Ti2FeRh5B2 in P4/mbm, compare: mixture / RPBE / volume V from the Hammer–Hansen–Nørskov functional (RPBE) 12.97 Å³/atom / E_form (GGA-RPBE) -0.582 eV/atom / maximum local magnetic moment (RPBE) 3.16 μ_B
lithium pyroarsenate in C2 / DFT (PBE) / crystallographic density Dx 2.76 g/cm^3 / cohesive energy per atom 4.40 eV/atom
Mg2ScOsO6 in C2/m / DFT (r2SCAN) / crystallographic density Dx 5.48 g/cm^3 / cohesive energy per atom 5.71 eV/atom
Ca2PaSi6 in R3m / DFT (r2SCAN) (remark: the magnetic order is undecided) / magnetic moment per atom 0.0 Bohr magnetons per atom
InAlS2 in I4/mcm / DFT (r2SCAN) / crystallographic density Dx 3.67 g/cm^3 / formation energy with respect to competing phases 79 meV per atom / cohesive energy per atom 3.91 eV/atom
lutetium oxyfluoride in P4/nmm / hybrid DFT (HSE06) / calculated VBM–CBM gap 4.7 eV
ThNi2B2C in I4/mmm / DFT (r2SCAN) / volume 11 Å³/atom
ZrBrCl in P2_1/m / HSEsol / magnetic moment per atom 0.0 Bohr magnetons per atom
pyrite-type osmium disulfide / DFT (PBE) / formation enthalpy -0.4 eV/atom; vs experiment: formation enthalpy = -0.504 eV/atom (298 K)
RbNa5As2 in P-3m1 / r²SCAN with spin-orbit coupling / bandgap computed using r2SCAN with SOC 0.15 eV
Ba2CdP2 in Cmc21 / DFT (PBE) / volume 31 Å³/atom
Mn2PtAl2 in C2/m / r²SCAN+rVV10 / crystallographic density Dx 8.44 g/cm^3 / cohesive energy per atom 4.64 eV/atom / DOS at EF 0.432 per eV per atom
AcAlCl6 in C2 / r²SCAN+rVV10 / volume 30 Å³/atom
RaBa2Br6 in Immm / r²SCAN+rVV10 / magnetic moment per atom 0.0 Bohr magnetons per atom
RbLu2F7 in Cmmm / DFT (r2SCAN) / magnetic moment per atom 0.0 Bohr magnetons per atom
RbMn2ScTe4 in Fmm2 / r²SCAN+rVV10 / magnetic moment per atom 0.0 Bohr magnetons per atom
PbThCl8 in Cm / r²SCAN+rVV10 / volume 34 Å³/atom
PaFe in Cmcm / DFT (r2SCAN) / volume 18 Å³/atom
NaLi2LaBi2 in P-3m1 / DFT (r2SCAN) / magnetic moment per atom 0.0 Bohr magnetons per atom
Li2AuBi in Cmcm / DFT (r2SCAN) / crystallographic density Dx 8.22 g/cm^3 / formation energy with respect to competing phases 33 meV per atom / cohesive energy per atom 2.68 eV/atom / DOS at EF 0.04 per eV per atom
chernovite-(Y) (yttrium arsenate) / DFT (r2SCAN) / crystallographic density Dx 4.81 g/cm^3 / formation energy with respect to competing phases -191 meV per atom / cohesive energy per atom 5.68 eV/atom; vs experiment: density = 4.866 g/cm³ (chernovite, single crystal, calculated from X-ray cell)
europium(II) carbonate in R-3c / r²SCAN+rVV10 / calculated direct gap Eg^dir 0.69 eV
Pd3PtPb2Bi2 in Cm / DFT (r2SCAN) / magnetic moment per atom 0.0 Bohr magnetons per atom
FeS in P321 / a study of an altermagnet's splitting in HSE06 (with r²SCAN's k-mesh correction) / mean altermagnetic spin-splitting energy calculated with the HSE06 hybrid functional 0.068 eV